Formula & Symmetry & Case & Method & Remark & Result \\
\hline
Ga₅Al₂As₄Sb₃ & P1, #1 & neutral Sb-on-Ga antisite (site 5 of 5), 42 atoms per supercell & DFT (LDA) & doubtful & net spin magnetic moment per cell 0.246 μ_B; highest spin moment of any atom 0.062 μ_B \\
Cd₄AsSe₂I & I-42m, #121 & neutral vacant I site, 32 atoms per supercell & r2SCAN+D3(BJ)-ATM & doubtful & net spin magnetic moment per cell 0.111 μ_B; highest spin moment of any atom 0.004 μ_B \\
LiAgGa₂S₄ & I-42m, #121 & Sn substitutional on Ga, substituted fraction x = 1/8 & rSCAN & doubtful & net spin magnetic moment per cell 0.099 μ_B; highest spin moment of any atom 0.022 μ_B \\
Ti₂Mo₂S₇Te & P3m1, #156 & neutral Te-on-S antisite (site 6 of 7), 36 atoms per supercell & r2SCAN+D3(BJ)-ATM & doubtful & net spin magnetic moment per cell 2.439 μ_B \\
Na₂CdSnBr₆ & R3, #146 & neutral native Br interstitial, 30 atoms per supercell & DFT (LDA) & doubtful: the moment doesn't fit the electron count, so bands are partly filled on this k-mesh & net spin magnetic moment per cell 0.761 μ_B; highest spin moment of any atom 0.149 μ_B \\
Li2MnBr4 & Cmmm & Cl substituting for Br (5-fold site), 1 in 16 & MS-PBEl & - & net spin magnetic moment per cell 20 μ_B; highest spin moment of any atom 4.528 μ_B \\
GeS₂ & I-42d, #122 & Cd substitutional on Ge, substituted fraction x = 1/10 & optB86b-vdW & - & net spin magnetic moment per cell 1.931 μ_B; highest spin moment of any atom 0.195 μ_B \\
Zn4SSeTe2 & I-4 & Sb substituting for Se, 1 in 4 & DFT-HSE06 & doubtful & net spin magnetic moment per cell 1 μ_B \\
Ca₆ZrSe₈ & Fm-3m, #225 & neutral vacant Se site (5-fold site), 30 atoms per supercell & DFT-r2SCAN & doubtful & net spin magnetic moment per cell 1.965 μ_B \\
RuFeTe4 & P2/m & neutral Ru vacancy, 24-atom cell & WC & doubtful: the moment doesn't fit the electron count, so bands are partly filled on this k-mesh & net spin magnetic moment per cell 1.164 μ_B; highest spin moment of any atom 0.300 μ_B \\
NpAl3 & Pm-3m & neutral Al vacancy, 32-atom cell & vdW-DF2 & doubtful & net spin magnetic moment per cell 0.004 μ_B; highest spin moment of any atom 3.732 μ_B \\
6H-SiC & P63mc & Ni substituting for Si (site 3 of 3), 1 in 24 & DFT-r2SCAN & doubtful: the moment doesn't fit the electron count, so bands are partly filled on this k-mesh & net spin magnetic moment per cell 1.625 μ_B; highest spin moment of any atom 0.920 μ_B \\
tetragonal SrHfO₃ & - & Ru substitutional on Sr, substituted fraction x = 1/6 & DFT-r2SCAN & - & net spin magnetic moment per cell 4.001 μ_B; highest spin moment of any atom 3.337 μ_B \\
Rb₂MnI₆ & Fm-3m, #225 & neutral I-on-Mn antisite, 36 atoms per supercell & HISS & - & net spin magnetic moment per cell 10 μ_B; highest spin moment of any atom 4.356 μ_B \\
WSnS₄ & P-3m1, #164 & neutral S-on-W antisite, 48 atoms per supercell & rVV10 & doubtful & net spin magnetic moment per cell 0.166 μ_B; highest spin moment of any atom 0.017 μ_B \\
Cd₂GeAs₄ & Pnma, #62 & Mo substitutional on Cd, substituted fraction x = 1/8 & DFT-r2SCAN & - & net spin magnetic moment per cell 2 μ_B; highest spin moment of any atom 1.471 μ_B \\
MgCd₃Zn₂O₆ & Pm, #6 & Cu substitutional on Zn (site 1 of 2), substituted fraction x = 1/4 & OFR2 & - & net spin magnetic moment per cell 1.031 μ_B; highest spin moment of any atom 0.589 μ_B \\
BaWO₄ & C2/c, #15 & Ir substitutional on W, substituted fraction x = 1/4 & MS0 & - & net spin magnetic moment per cell 1 μ_B; highest spin moment of any atom 0.441 μ_B \\
FrMnBr₃ & P6₃/mmc, #194 & Te substitutional on Br, substituted fraction x = 1/18 & DFT-PBEsol & not the ground state & net spin magnetic moment per cell 29 μ_B; highest spin moment of any atom 4.448 μ_B \\
beta-SeO2 & Pmc21 & Fe substituting for Se (site 1 of 2), 12.5% Fe & EV93 & - & net spin magnetic moment per cell 3.999 μ_B; highest spin moment of any atom 3.336 μ_B \\
Hf2TiGeO8 & P2/m & La substituting for Hf, 1 in 4 & DFT-PBEsol & - & net spin magnetic moment per cell 1 μ_B; highest spin moment of any atom 0.698 μ_B \\
α-Sr2VO4 & I4/mmm & Bi substituting for Sr, 1 in 10 & DFT-HSE06 & - & net spin magnetic moment per cell 6 μ_B; highest spin moment of any atom 1.389 μ_B \\
Cu₂CrGaO₄ & C2/m, #12 & Mg substitutional on Cu, substituted fraction x = 1/8 & r2SCAN+rVV10 & - & net spin magnetic moment per cell 0.969 μ_B; highest spin moment of any atom 2.577 μ_B \\
Zn2CrAl3O8 & R-3m & Co substituting for Cr, 1 in 4 & r2SCAN+rVV10 & doubtful: the run may have ended in a false, metastable or unconverged electronic or spin state & net spin magnetic moment per cell 13 μ_B; highest spin moment of any atom 3.060 μ_B \\